First-principles data

## α-alumina, Ni at an interstitial site (Ni_i), charge -1, spin 1/2, about C1 symmetry, nucleus: O with 3 Al at 1.82 to 1.90 Å and 1 Ni at 1.97 Å, 1.97 Å from the atom with the most spin
hybrid DFT (HSE06) results
remark: this charge is never the stable one
Fermi contact hyperfine coupling a_iso of ¹⁷O: -180 MHz
electron–nuclear dipolar coupling constant T for ¹⁷O (A∥ = A_iso + 2T): -20.6 MHz
e²qQ/h for ¹⁷O: 2.58 MHz
quadrupole asymmetry parameter: 0.21
spin density integrated over the atom's Voronoi cell: 0.134 electrons
s contribution to the site's PAW-sphere spin magnetisation: 0.019 electrons

## gas-phase dissociative electron attachment e⁻ + Sn(hmds)(OH) → Sn(hmds)⁻ + OH, hmds: bis(trimethylsilyl)amido
r2SCAN-D4//ωB97X-D3(BJ) results
remark: not checked against measurements
minimum energy thermochemically required for the reaction at 0 K: 2.72 eV

## V_O–2H complex near the Al2O3/GaN(0001) interface, 4.8 Å into amorphous Al2O3 from interface 1 (Ga face, (0001), of GaN)
DFT (r2SCAN) results
remark: one site in one model; this method missed its lab check
Al-H bond length, charge state +2: 1.596 Å
harmonic Al-H stretch wavenumber, charge state +2: 1852 cm-1
Al-H stretching-mode wavenumber including anharmonicity, charge state +2: 1798 cm-1
harmonic Al-D stretching-mode wavenumber in the +2 charge state: 1333 cm-1
anharmonic ν(Al-D), q = +2: 1305 cm-1

## CHCHCHCHCHC on the Al/Ru-terminated (110) surface of RuAl
r2SCAN+rVV10//rev-vdW-DF2 results
remark: the same calculation in rev-vdW-DF2 missed its lab check; the slab's lower magnetic state isn't used
ΔEf [CH4(g)/H2(g) reference]: 6.00 eV

## 1L-PtSe2 on polar 1L-CuBiP2Se6, √3×√3/1×1 supercell, twist angle 30°, polar layer strained to match, its polarization pointing away from PtSe2, which is on its Cu-free side
rev-vdW-DF2 results
remark: not checked against measurements
theoretical electronic band gap: 1.06 eV

## cubic Nb (niobium) [Im-3m, #229], interstitial Mn (Mn_i) diffusion
optB86b-vdW on r2SCAN geometries results
remark: the same calculation in r2SCAN missed its lab check; a lower path may be missing
E_saddle,max − E_sub: 2.28 eV

## the reaction SiH3Cl* → SiH3* + Cl* on Si-terminated Mo3Si(110) precovered with 3.0 CO per nm², 1.35 nm² cell
r2SCAN+rVV10//rev-vdW-DF2 results
remark: not checked against measurements
energy of reaction with all species adsorbed separately: 0.01 eV

## cubic yttrium oxide, Ge–Hf complex (GeY–HfY), charge -1, spin 1/2, on the Y site with 6 O at a mean 2.28 Å and the Y site with 6 O at a mean 2.28 Å, about C1 symmetry, nucleus: O with 3 Y at 2.14 to 2.21 Å, 3.39 Å from the atom with the most spin
r2SCAN on HSE06 geometries results
spin density integrated over the atom's Voronoi cell: 0.027 electrons

## oxygen vacancy with 2 incorporated fluorine atoms near the interface of amorphous La2O3 on amorphous SiO2, at a depth of 1.8 Å in amorphous La2O3 from interface 1
HISS results
remark: one site in one model; includes a wider rearrangement of the stack; not checked against measurements
EB (positive = exothermic binding) from 2 atomic F, same charge 0 on both sides of the reaction: 14.41 eV
Eb relative to 2 free F atoms (positive if bound), EF at the CBM of a-La2O3: 14.41 eV

## Y/Mo co-substituted Pca2₁ HfO2 (Y on 6.25% of cation sites, Mo on 3.12% of cation sites), unstressed, one Hf29Y2MoO64 special quasi-random structure, single-domain, long axis labelled 1, positive 3 along the polarization relative to the fluorite parent phase
DFT (r2SCAN) results
remark: not checked against measurements
C11: 344 GPa
C22: 393 GPa
C33: 391 GPa
C23: 126 GPa
C13: 100 GPa
C12: 128 GPa

## isolated Pd adatom at the B-type step (triangular microfacet) on Pt(111)
r2SCAN+rVV10 results
remark: the slab's magnetism may be an artefact
energy at the lower step edge relative to the terrace: -0.702 eV

## bare (100) surface of ZrN, ordered monolayer of the carboxylic acid C11H5F17O2 (R-COOH → RCOO* + ½ H2, R = 1H,1H,2H,2H-perfluorodecyl), 3.18 molecules/nm², 2 per cell
rev-vdW-DF2 results
remark: this kind of calculation missed its lab check
d_SAM (top uncoated-surface atom to top adsorbate atom, excl. H): 13.9 Å

## gas-phase dissociative ionization e⁻ + Hf(NMe2)(OH)3 → Hf(OH)3⁺ + NMe2 + 2 e⁻
CCSD(T)//ωB97X-D3(BJ) results
remark: not checked against measurements
minimum energy thermochemically required for the reaction at 0 K: 10.43 eV

## gaseous MoCl5(OH), name: pentachloro(hydroxo)molybdenum
binary-encounter-Bethe (BEB) theory on G0W0 levels//ωB97X-D3(BJ) results
remark: not checked against measurements
total electron impact ionisation cross-section at 12 eV: 0.468 Å²
total electron impact ionisation cross-section at 15 eV: 3.53 Å²
total electron impact ionisation cross-section at 20 eV: 9.44 Å²
total electron impact ionisation cross-section at 30 eV: 17.1 Å²
total electron impact ionisation cross-section at 50 eV: 23.1 Å²
total electron impact ionisation cross-section at 70 eV: 24.2 Å²

## HfZrO4 [Pc], Al on Hf's site next to Y on Zr's site, polar orthorhombic phase, Hf and Zr in alternate (001) planes, charge -1, spin 1/2, about C1 symmetry, nucleus: O with 2 Hf at 2.02 to 2.22 Å and 1 Zr at 2.18 Å, 2.59 Å from the atom with the most spin
r2SCAN on HSE06 geometries results
remark: this charge is never the stable one; in a test radical the isotropic part was over 25% off the all-electron value
Fermi contact hyperfine coupling a_iso of ¹⁷O: -19.1 MHz
electron–nuclear dipolar coupling constant T for ¹⁷O (A∥ = A_iso + 2T): -15.2 MHz

## ZrSiO4 [I41/amd], vacancy of O next to a vacancy of O, charge -3, spin 1/2, about C1 symmetry, nucleus: O with 1 Si at 1.62 Å and 2 Zr at 2.11 to 2.28 Å, 2.28 Å from the atom with the most spin
PBEsol on HSE06 geometries results
Fermi contact hyperfine coupling a_iso of ¹⁷O: -4.23 MHz
electron–nuclear dipolar coupling constant T for ¹⁷O (A∥ = A_iso + 2T): -3.66 MHz
e²qQ/h for ¹⁷O: -2.77 MHz
spin density integrated over the atom's Voronoi cell: 0.040 electrons

## [WO(C6H6O7)(OH)(H2O)] in aqueous solution, distorted octahedral, doublet, ligand bound by 1 alcohol OH and 2 carboxyl O, protonated at carboxyl O and coordinated alcohol O; ligand, in any protonation state: citrate
B3LYP-D4/C-PCM with no outer waters results
bond distance from tungsten to the nearest carboxyl oxygen of the ligand: 1.999 Å
longest W–O(carboxyl) bond length: 2.071 Å
r(W–OH), ligand alcohol: 2.341 Å
W–O_oxo distance: 1.714 Å
W–OOH distance: 1.940 Å
W–Ow bond distance: 2.110 Å

## amorphous oxide with a metal composition of In:Ga:Zn = 5:1:3, O atom (bonded to 2 In and 2 Zn at 2.02 to 2.26 Å), pristine structure from quench run 6
r2SCAN with semicore states results
remark: such values missed their lab check; a learned potential made the glass
C_Q(¹⁷O): 4.09 MHz

## reaction Si2H6* + Br* → SiH3SiH2* + HBr* on Si-terminated TaSi2(10-12) precovered with 7.9 Br per nm², surface cell area 1.53 nm²
rev-vdW-DF2 results
remark: this method missed its lab check on clean surfaces' barriers; the layer has a lower arrangement that the search missed; the barrier may be too high, as the path starts above the reactants' lowest state; the surface itself rearranges; the layer rearranges into a higher form than its reference, and a lower one may exist; may include a further rebuilding of the surface; the clean surface was searched harder than the layer; it binds differently on the clean surface
ETS(covered) − ETS(clean), both relative to the gas phase: 2.85 eV

## Al(C2H5)3 on Al/Ni-terminated NiAl(110) + 1.2 iPr-dad/nm² precoverage, 1.64 nm² cell, iPr-dad: 1,4-diisopropyl-1,4-diazabutadiene
RPBE//rev-vdW-DF2 results
remark: the same calculation in rev-vdW-DF2 missed its lab check on clean surfaces
adsorbate binding energy (negative = attractive): 1.14 eV

## the gas-phase protolysis WBr4Cl + HCl → WBr3Cl2 + HBr
ωB97X-D3(BJ) results
r(W–Cl) for the bond formed in the first product: 2.30 Å
MBO of the newly formed W–Cl bond in product 1: 1.12
Hirshfeld charge of W in the first product: 0.44 e
interatomic distance R(H-Br) of the newly created bond in the second product: 1.42 Å
H-Br Mayer BO (bond formed, product 2): 0.99

## cubic MgO (magnesium oxide) [Fm-3m, #225], Sc–Ti complex (ScMg–TiMg), charge +1, spin 1, about C2v symmetry, nucleus: O with 5 Mg at 2.08 to 2.12 Å and 1 Ti at 2.16 Å, 2.16 Å from the atom with the most spin, mean of 2 alike
DD-PBE0 on HSE06 geometries results
Fermi contact hyperfine coupling a_iso of ¹⁷O: 0.87 MHz
electron–nuclear dipolar coupling constant T for ¹⁷O (A∥ = A_iso + 2T): -1.13 MHz
spin density integrated over the atom's Voronoi cell: 0.037 electrons

## Ti in place of Hf at the 180° domain wall on (010) in polar orthorhombic (Pca21) Hf0.5Zr0.5O2, with the tetragonal pattern kept and the polar layers in register, cations ordered in planes that alternate along c, charge 0, defect at (0, 0, 0) of the non-polar parent's cell, one defect per 53 Å² of wall
PBEsol on r2SCAN+rVV10 geometries results
remark: not checked against measurements
domain-wall binding energy of the defect (positive = bound): 0.190 eV
absolute value of the defect energy difference between the two domains: 0.000 eV

## a-InGaO (In:Ga = 1:2), O atom (bonded to 1 In and 2 Ga; 3.85 Å from the defect) at an O vacancy holding one H (charge -1; as H on metal; the missing O was bonded to 3 Ga; nearest metals Ga at 1.6 Å, In at 2.2 Å, Ga at 2.3 Å, Ga at 2.9 Å and Ga at 3.4 Å)
DFT (r2SCAN) results
remark: such values missed their lab check; a learned potential made the glass; metals trap two of the electrons, and in HSE06 such forms are almost never as stable as charge +1
C_Q(¹⁷O): 5.45 MHz
η (EFG): 0.56